{"formula": "BiScSe2", "sg": "R-3m", "xc": "r²SCAN+rVV10", "plasma frequency [eV]": 4.09, "rms Fermi velocity [×10⁵ m/s]": 10.7, "resistivity times mean free path [×10⁻¹⁶ Ω m²]": 31.6, "lowest plasma frequency [eV]": 0.72, "highest plasma frequency [eV]": 4.98, "resistivity times mean free path along best axis [×10⁻¹⁶ Ω m²]": 21.3}
{"formula": "AgMg11Y", "sg": "C2/m", "xc": "DFT-r2SCAN", "shear modulus [GPa]": 32.0, "Young's modulus [GPa]": 77.6, "Poisson ratio": 0.21, "density [g/cm³]": 2.62, "hydrostatic bulk modulus [GPa]": 44.8, "universal anisotropy index": 0.15}
{"formula": "Y2MgCu2", "sg": "C2/c", "xc": "DFT-r2SCAN", "states at the Fermi level [per eV per atom]": 0.73}
{"formula": "YPTeS3", "sg": "P-1", "xc": "r²SCAN+rVV10", "energy above hull [meV/atom]": 104, "cohesive energy [eV/atom]": 4.31, "density [g/cm³]": 3.56, "formation energy with spin-orbit coupling [eV/atom]": -1.041}